[DFT-PBEsol] trigonal Al2CaGe2 (P-3m1): energy of formation = -0.42 eV/atom
[DFT (r2SCAN)] tetragonal Al2NbTi (I4/mmm): energy of formation = -0.45 eV/atom
[DFT (LDA)] HgCdS2 (R3m): energy of formation = -0.45 eV/atom
[DFT (r2SCAN)] Nb2CP MAX phase: energy of formation = -0.92 eV/atom
[DFT-PBEsol] cubic NbTi3C4 (Pm-3m): energy of formation = -0.88 eV/atom
[DFT-PBEsol] tetragonal SnSi5 (I-4m2): energy of formation = 0.09 eV/atom
[MACE-MPA-0 (machine-learned potential)] tetragonal NbZrC2 (P4/nmm), superlattice period 2 + 2: energy of formation = -0.72 eV/atom
[DFT-PBEsol] monoclinic ordered MgTe0.5Se0.5 (Cm): energy of formation = -1.00 eV/atom
[DFT-PBEsol] Nb2W2CN (P4mm): energy of formation = -0.61 eV/atom
[PET-OMat-S (machine-learned potential)] Ba2ZnN2 (I4/mmm): energy of formation = -0.48 eV/atom
[PET-OMAD-S (machine-learned potential)] trigonal ordered Cd0.5Mg0.5S (P3m1): energy of formation = -1.03 eV/atom
[DFT-PBEsol] tetragonal HgCd2Se3 (I-4m2): energy of formation = -0.44 eV/atom